crystal	space group	system	method	remark	ZPE-uncorrected E_bind(Br_i–vacancy) with attraction taken as positive [eV]	zero-point-corrected vacancy binding energy E_bind of interstitial Br (ZPE from r2SCAN, positive when binding is favorable) [eV]
NiAl (nickel monoaluminide)	Pm-3m	one Br atom captured by the Al monovacancy, Br adjacent to 8 Ni and 6 Al	PBEsol on rescaled r²SCAN geometries	not checked against measurements; the small cell strains the interstitial, raising its energy; the lone vacancy reconstructs, with one Ni atom moved from its own site to a site of Al	5.44	5.46